crystal & method & remark & work of separation [J/m²] \\
\hline
Nb3Ge(100) [Pm-3n]/ZrO2(100) [Pca2_1] stack & r²SCAN+rVV10 & this method failed a lab check: work of separation & 2.59 \\